Simulation summary

When a Zn atom (bonded to 4 O; 3.31 Å from the defect) at interstitial H (charge +1; as a hydroxyl; nearest metals Zn at 2.5 Å, Zn at 2.5 Å, In at 2.7 Å, Ga at 3.0 Å and Ga at 3.0 Å) in InGaZnO₄ quenched into the amorphous state at 270 K ps⁻¹ is calculated with LAK on r2SCAN geometries (remark: such values missed their lab check; a learned potential made the glass), the QCC C_Q for Zn-67 is -16.9 MHz.